DFT results

compound  system  method  remark  result
perovskite cell of 8 BaTiO$_3$ units with 1 of its titanium atoms replaced by cerium  stress-free, space group R3m, pseudocubic axes a ≤ b ≤ c, single domain at 0 K and fixed strain  r²SCAN+rVV10 with PBEsol's Born charges and ε∞  this method missed its lab check; the cell is polar, so this may be a frozen ferroelectric's response  dielectric constant along c between fields of ±1 MV/cm 31.3; P(1 MV/cm) − P(0) along c in the stiffer sense 2.53 μC/cm2; W$_{st}$ at 1 MV/cm (along c, stiffer sense) 1.24 J/cm³; field-induced polarization at 1 MV/cm along c (softer field polarity) 2.83 μC/cm2; U$_{stored}$ (E = 1 MV/cm, E ∥ c, softer polarity) 1.45 J/cm³
perovskite cell of 8 BaZrO$_3$ units with 4 of its zirconium atoms replaced by hafnium  one quasi-random cell, stress-free, space group P42/mmc, pseudocubic axes a ≤ b ≤ c, single domain at 0 K and fixed strain  r²SCAN+rVV10 with PBEsol's Born charges and ε∞  not checked against measurements  dielectric constant along c between fields of ±1 MV/cm 41.5; induced polarisation along the c axis at 1 MV/cm 3.59 μC/cm2; energy storage density at 1 MV/cm along c 1.80 J/cm³
(111)-stacked superlattice of perovskite-structured CaTiO$_3$ and CaZrO$_3$  3 and 1 cation planes in turn, stress-free, space group P21/c, pseudocubic axes a ≤ b ≤ c, single domain at 0 K and fixed strain  DFT (LDA)  the same calculation in r2SCAN+rVV10 missed its lab check; r2SCAN+rVV10 overestimates undoped CaTiO3's permittivity  dielectric constant κ normal to the layers, averaged over the field range ±1 MV/cm 84.4; out-of-plane ΔP at E = 1 MV/cm 7.39 μC/cm2; capacitive energy density with an electric field of 1 MV/cm across the layers 3.60 J/cm³
rutile TiO$_2$/HfO$_2$ (101) superlattice  1 and 3 cation planes in turn, stress-free, space group Pc, the ideal rutile cell's axes, single domain at 0 K and fixed strain  DFT (LDA)  the same calculation in r2SCAN+rVV10 missed its lab check; the cell is polar, so this may be a frozen ferroelectric's response; undoped rutile TiO2 comes out much too soft  dielectric constant κ normal to the layers, averaged over the field range ±1 MV/cm 34.4; polarization induced by 1 MV/cm normal to the layers, in the stiffer sense 2.95 μC/cm2; electrostatic energy density at a field of 1 MV/cm normal to the layers (stiffer sense) 1.48 J/cm³; polarization response to 1 MV/cm along the superlattice normal, in the softer sense 2.96 μC/cm2; W$_{st}$ at 1 MV/cm out of plane, in the softer sense 1.48 J/cm³
anatase TiO2 with 1 Zn for Ti and 2 F for O in 16 formula units  lowest arrangement found, stress-free, space group P-4m2, the ideal anatase cell's axes a ≤ b, single domain at 0 K and fixed strain  DFT (LDA)  the same calculation in r2SCAN+rVV10 missed its lab check  dielectric constant along b between fields of ±1 MV/cm 47.9; b-axis polarisation at 1 MV/cm relative to zero field 4.16 μC/cm2; stored energy density U under an electric field of 1 MV/cm along b 2.08 J/cm³
perovskite-type SrHfO$_3$ co-doped on the Sr sublattice with 1 Bi and 1 Li per 8 formula units  lowest arrangement found, stress-free, space group Pm, pseudocubic axes a ≤ b ≤ c, single domain at 0 K and fixed strain  r²SCAN+rVV10 with PBEsol's Born charges and ε∞  not checked against measurements; seems to include a switch that may be irreversible; the cell is polar, so this may be a frozen ferroelectric's response  dielectric constant along c between fields of ±1 MV/cm 99.0; induced polarisation along the c axis at 1 MV/cm 8.68 μC/cm2; energy storage density at 1 MV/cm along c 2.76 J/cm³
rutile TiO2 with 3 V for Ti and 1 Li for Ti in 16 formula units  lowest arrangement found, stress-free, space group P1, the ideal rutile cell's axes a ≤ b, single domain at 0 K and fixed strain  r²SCAN+rVV10 with PBEsol's Born charges and ε∞  this method missed its lab check; functionals disagree on whether it's polar; the cell is polar, so this may be a frozen ferroelectric's response; undoped rutile TiO2 comes out much too soft  dielectric constant along c between fields of ±1 MV/cm 182; P(1 MV/cm) − P(0) along c in the stiffer sense 12.19 μC/cm2; W$_{st}$ at 1 MV/cm (along c, stiffer sense) 5.60 J/cm³; field-induced polarization at 1 MV/cm along c (softer field polarity) 19.81 μC/cm2; U$_{stored}$ (E = 1 MV/cm, E ∥ c, softer polarity) 10.19 J/cm³
perovskite BaZrO3 with 1 Ga for Zr and 1 F for O in 8 formula units  lowest arrangement found, stress-free, space group P4, pseudocubic axes a ≤ b ≤ c, single domain at 0 K and fixed strain  r²SCAN+rVV10 with PBEsol's Born charges and ε∞  not checked against measurements; functionals disagree on whether it's polar  dielectric constant along c between fields of ±1 MV/cm 43.6; P(1 MV/cm) − P(0) along c in the stiffer sense 3.74 μC/cm2; W$_{st}$ at 1 MV/cm (along c, stiffer sense) 1.86 J/cm³; field-induced polarization at 1 MV/cm along c (softer field polarity) 3.80 μC/cm2; U$_{stored}$ (E = 1 MV/cm, E ∥ c, softer polarity) 1.90 J/cm³
(111)-stacked superlattice of perovskite-structured BaTiO$_3$ and BaSnO$_3$  2 and 2 cation planes in turn, stress-free, space group R-3m, pseudocubic axes a ≤ b ≤ c, single domain at 0 K and fixed strain  r²SCAN+rVV10 with PBEsol's Born charges and ε∞  this method missed its lab check; its symmetry isn't settled  dielectric constant κ normal to the layers, averaged over the field range ±1 MV/cm 39.1; out-of-plane ΔP at E = 1 MV/cm 3.38 μC/cm2; capacitive energy density with an electric field of 1 MV/cm across the layers 1.69 J/cm³
anatase TiO$_2$ co-doped with 1 Al and 1 V on Ti sites per 16 formula units  lowest arrangement found, stress-free, space group Pm, the ideal anatase cell's axes a ≤ b, single domain at 0 K and fixed strain  DFT-PBEsol  the same calculation in r2SCAN+rVV10 missed its lab check; the cell is polar, so this may be a frozen ferroelectric's response  ΔD/(ε$_0$ ΔE) along a between E = ±1 MV/cm 64.6; P$_{ind}$ along a at 1 MV/cm 5.63 μC/cm2; ESD at 1 MV/cm along a 2.74 J/cm³
BaTiO$_3$-based perovskite alloy with 1 Mg on the Ti sublattice and 2 La on the Ba sublattice per 8 formula units  lowest arrangement found, stress-free, space group Amm2, pseudocubic axes a ≤ b ≤ c, single domain at 0 K and fixed strain  DFT (LDA)  the same calculation in r2SCAN+rVV10 missed its lab check; functionals disagree on whether it's polar; the cell is polar, so this may be a frozen ferroelectric's response  ΔD/(ε$_0$ ΔE) along a between E = ±1 MV/cm 168; P$_{ind}$ along a at 1 MV/cm 14.75 μC/cm2; ESD at 1 MV/cm along a 5.01 J/cm³
16-formula-unit rock-salt MgO supercell with 2 Zr_Mg and 4 Li_Mg  lowest arrangement found, stress-free, space group C2/m, pseudocubic axes a ≤ b ≤ c, single domain at 0 K and fixed strain  r²SCAN+rVV10 with PBEsol's Born charges and ε∞  not checked against measurements; r2SCAN+rVV10 misses the rise in permittivity seen in real (Be,Mg)O films  ΔD/(ε$_0$ ΔE) along a between E = ±1 MV/cm 13.4; P$_{ind}$ along a at 1 MV/cm 1.10 μC/cm2; ESD at 1 MV/cm along a 0.54 J/cm³
BaTiO$_3$-based perovskite alloy with 1 Nd on the Ba sublattice and 1 Al on the Ti sublattice per 8 formula units  one quasi-random cell, stress-free, space group R3m, pseudocubic axes a ≤ b ≤ c, single domain at 0 K and fixed strain  DFT-PBEsol  the same calculation in r2SCAN+rVV10 missed its lab check; seems to include a switch that may be irreversible; the cell is polar, so this may be a frozen ferroelectric's response  dielectric constant along c between fields of ±1 MV/cm 224; P(1 MV/cm) − P(0) along c in the stiffer sense 6.65 μC/cm2; W$_{st}$ at 1 MV/cm (along c, stiffer sense) 3.06 J/cm³; field-induced polarization at 1 MV/cm along c (softer field polarity) 32.78 μC/cm2; U$_{stored}$ (E = 1 MV/cm, E ∥ c, softer polarity) 8.64 J/cm³
(001)-stacked superlattice of perovskite-structured SrTiO$_3$ and LaScO$_3$  1 and 1 cation planes in turn, stress-free, space group Pc, pseudocubic axes a ≤ b, single domain at 0 K and fixed strain  DFT (LDA)  the same calculation in r2SCAN+rVV10 missed its lab check; the cell is polar, so this may be a frozen ferroelectric's response; omits the quantum motion that keeps real SrTiO3 non-polar  dielectric constant κ normal to the layers, averaged over the field range ±1 MV/cm 37.4; polarization induced by 1 MV/cm normal to the layers, in the stiffer sense 3.21 μC/cm2; electrostatic energy density at a field of 1 MV/cm normal to the layers (stiffer sense) 1.59 J/cm³; polarization response to 1 MV/cm along the superlattice normal, in the softer sense 3.23 μC/cm2; W$_{st}$ at 1 MV/cm out of plane, in the softer sense 1.62 J/cm³
anatase TiO$_2$ co-doped with 1 Sc on Ti and 1 Cl on O sites per 16 formula units  lowest arrangement found, stress-free, space group Pm, the ideal anatase cell's axes a ≤ b, single domain at 0 K and fixed strain  r²SCAN+rVV10 with PBEsol's Born charges and ε∞  this method missed its lab check; the cell is polar, so this may be a frozen ferroelectric's response  dielectric constant along b between fields of ±1 MV/cm 67.6; b-axis polarisation at 1 MV/cm relative to zero field 5.89 μC/cm2; stored energy density U under an electric field of 1 MV/cm along b 2.90 J/cm³
perovskite SrHfO$_3$ with Sr partly replaced by 1 Bi and 1 K in 8 formula units  lowest arrangement found, stress-free, space group Pm, pseudocubic axes a ≤ b ≤ c, single domain at 0 K and fixed strain  DFT-PBEsol  not checked against measurements; the field probably drives it into or near another form; the cell is polar, so this may be a frozen ferroelectric's response  ΔD/(ε$_0$ ΔE) along a between E = ±1 MV/cm 92.1; P$_{ind}$ along a at 1 MV/cm 8.06 μC/cm2; ESD at 1 MV/cm along a 4.19 J/cm³
perovskite-phase SrZrO$_3$ with 2 yttrium substituted for strontium and 1 strontium vacancy for every 8 formula units  lowest arrangement found, stress-free, space group Pm, pseudocubic axes a ≤ b ≤ c, single domain at 0 K and fixed strain  DFT (LDA)  not checked against measurements  ΔD/(ε$_0$ ΔE) along a between E = ±1 MV/cm 29.9; induced polarization along the a axis at 1 MV/cm for the stiffer field polarity 2.50 μC/cm2; capacitive energy density at an a-axis electric field of 1 MV/cm with the stiffer polarity 1.24 J/cm³; a-axis polarisation induced by a field of 1 MV/cm in the more polarisable sense 2.61 μC/cm2; energy stored per unit volume at 1 MV/cm along a, in the more easily polarised sense 1.31 J/cm³
perovskite cell of 8 KTaO$_3$ units with 6 of its tantalum atoms replaced by niobium  one quasi-random cell, stress-free, space group Cm, pseudocubic axes a ≤ b ≤ c, single domain at 0 K and fixed strain  r²SCAN+rVV10 with PBEsol's Born charges and ε∞  this method missed its lab check; seems to include a switch that may be irreversible; the cell is polar, so this may be a frozen ferroelectric's response; one mode may be slightly unstable; the soft mode is very sensitive to the pseudopotentials  dielectric constant along b between fields of ±1 MV/cm 262; field-induced polarization at 1 MV/cm along the b axis, for the stiffer field polarity 4.75 μC/cm2; charged energy density for a b-axis field of 1 MV/cm with the dielectrically stiffer polarity 2.21 J/cm³; b-axis polarization induced by a 1 MV/cm field of the softer polarity 41.46 μC/cm2; energy storage density at 1 MV/cm along b, in the softer direction 2.79 J/cm³
rutile TiO2 with 1 Sr for Ti and 1 O vacancy in 12 formula units  lowest arrangement found, stress-free, space group P1, the ideal rutile cell's axes a ≤ b, single domain at 0 K and fixed strain  DFT (LDA)  the same calculation in r2SCAN+rVV10 missed its lab check; the rutile cell is probably only metastable; the rutile cell is partly reconstructed; the rutile cell can't hold a distortion that may lower it; the cell is polar, so this may be a frozen ferroelectric's response; undoped rutile TiO2 comes out much too soft  dielectric constant along b between fields of ±1 MV/cm 63.1; field-induced polarization at 1 MV/cm along the b axis, for the stiffer field polarity 5.45 μC/cm2; charged energy density for a b-axis field of 1 MV/cm with the dielectrically stiffer polarity 2.70 J/cm³; b-axis polarization induced by a 1 MV/cm field of the softer polarity 5.55 μC/cm2; energy storage density at 1 MV/cm along b, in the softer direction 2.78 J/cm³
perovskite-type SrZrO$_3$ co-doped on the Zr sublattice with 1 Mg and 2 Nb per 8 formula units  lowest arrangement found, stress-free, space group P-1, pseudocubic axes a ≤ b ≤ c, single domain at 0 K and fixed strain  r²SCAN+rVV10 with PBEsol's Born charges and ε∞  not checked against measurements  ΔD/(ε$_0$ ΔE) along a between E = ±1 MV/cm 45.4; P$_{ind}$ along a at 1 MV/cm 3.93 μC/cm2; ESD at 1 MV/cm along a 1.95 J/cm³
rocksalt MgO with 2 Ti_Mg and 2 V_Mg per 16 f.u.  lowest arrangement found, stress-free, space group C2/m, pseudocubic axes a ≤ b ≤ c, single domain at 0 K and fixed strain  DFT-PBEsol  not checked against measurements; r2SCAN+rVV10 misses the rise in permittivity seen in real (Be,Mg)O films  dielectric constant along b between fields of ±1 MV/cm 19.8; b-axis polarisation at 1 MV/cm relative to zero field 1.67 μC/cm2; stored energy density U under an electric field of 1 MV/cm along b 0.83 J/cm³
BaZrO$_3$-based perovskite alloy with 1 Nb on the Zr sublattice and 1 N on the O sublattice per 8 formula units  lowest arrangement found, stress-free, space group P4, pseudocubic axes a ≤ b ≤ c, single domain at 0 K and fixed strain  r²SCAN+rVV10 with PBEsol's Born charges and ε∞  not checked against measurements  dielectric constant along b between fields of ±1 MV/cm 57.1; b-axis polarisation at 1 MV/cm relative to zero field 4.97 μC/cm2; stored energy density U under an electric field of 1 MV/cm along b 2.46 J/cm³
CaTiO$_3$-based perovskite alloy with 4 Nd on the Ca sublattice and 4 Al on the Ti sublattice per 8 formula units  one quasi-random cell, stress-free, space group P1, pseudocubic axes a ≤ b ≤ c, single domain at 0 K and fixed strain  DFT-PBEsol  the same calculation in r2SCAN+rVV10 missed its lab check; the perovskite cell's tilts and polarity may come from its cation order; the cell is polar, so this may be a frozen ferroelectric's response; r2SCAN+rVV10 overestimates undoped CaTiO3's permittivity  ΔD/(ε$_0$ ΔE) along a between E = ±1 MV/cm 43.8; induced polarization along the a axis at 1 MV/cm for the stiffer field polarity 3.76 μC/cm2; capacitive energy density at an a-axis electric field of 1 MV/cm with the stiffer polarity 1.85 J/cm³; a-axis polarisation induced by a field of 1 MV/cm in the more polarisable sense 3.82 μC/cm2; energy stored per unit volume at 1 MV/cm along a, in the more easily polarised sense 1.89 J/cm³
SrTiO$_3$-based perovskite alloy with 6 Ba on the Sr sublattice and 6 Hf on the Ti sublattice per 8 formula units  one quasi-random cell, stress-free, space group Cm, pseudocubic axes a ≤ b ≤ c, single domain at 0 K and fixed strain  r²SCAN+rVV10 with PBEsol's Born charges and ε∞  not checked against measurements; the cell is polar, so this may be a frozen ferroelectric's response; omits the quantum motion that keeps real SrTiO3 non-polar  dielectric constant along b between fields of ±1 MV/cm 56.8; field-induced polarization at 1 MV/cm along the b axis, for the stiffer field polarity 4.67 μC/cm2; charged energy density for a b-axis field of 1 MV/cm with the dielectrically stiffer polarity 2.28 J/cm³; b-axis polarization induced by a 1 MV/cm field of the softer polarity 5.20 μC/cm2; energy storage density at 1 MV/cm along b, in the softer direction 2.60 J/cm³